Simulation summary

At the PET-OMat-S (machine-learned potential) level, As substituting for Al in double perovskite Sr2AlTaO6 (Fm-3m) (1 in 4) shows a ΔE_sub of 6.58 eV.

At the PET-MAD-S 1.6 (machine-learned potential) level, Pd3Ag5Pt2Nb2 (Cm, No. 8) shows a cell volume per atom of 16.4 Å³ per atom.

At the HSE level, a neutral H interstitial in Ca2Pt4NiGe3 (P-4m2) (30-atom cell) shows a density of states N(E) averaged over approximately EF ± 0.4 eV of 0.414 states/eV per atom.

According to r²SCAN, Y5PdCu4 (P4/mmm) has a cell length a of 3.487 angstrom, a cell length c of 17.18 angstrom, a ρ_calc of 6.397 g/cm3, a ⟨dNN⟩ of 3.000 angstrom and a separation of the closest pair of atoms of 2.995 angstrom.

At the MACE-MPA-0 (machine-learned potential) level, YBiO4 (I41/amd) shows a cell volume per atom of 16.2 Å³ per atom.

According to GGA-PBEsol, InZn2La4 (R-3m, No. 166) has a density of states N(E) averaged over approximately EF ± 0.2 eV of 1.042 states/eV per atom, a second-order elastic constant C11 of 53.00 GPa, a second-order elastic constant C12 of 52.27 GPa, a second-order elastic constant C13 of 17.00 GPa, a second-order elastic constant C33 of 86.63 GPa and a second-order elastic constant C44 of 7.48 GPa.

At the HSE level, the (001) surface of InCa3N3 (Cmcm, No. 63) (7.5 Å film) shows a valence band maximum below the vacuum level of 4.01 eV.

According to r²SCAN, the (11-20) surface of AlCrTi4C2 (P-6m2, No. 187) (4.5 Å film) (remark: doubtful: the cells may be in different spin or electronic states, so their differences needn't come from the stated change) has a maximum site-projected spin moment of 2.974 Bohr magnetons.

According to HSEsol, the (001) surface of La2Pd2Au3 (C2/m) (6.7 Å film) (remark: doubtful) has a density of states N(E) averaged over approximately EF ± 0.2 eV of 0.691 states/eV per atom.

According to GGA-PBEsol, the (110) surface of Ni4PdFe (C2/m, No. 12) (9.6 Å film) has a net spin moment of 0.97 μB/atom.

At the r²SCAN level, Sn3Ti6ZrSi (R3m, No. 160) shows a formation energy of -0.51 eV/atom.

According to r²SCAN+D3(BJ), the (100) surface of MgCd4Se5 (I-4) (19.1 Å film) has a valence band maximum below the vacuum level of 5.79 eV.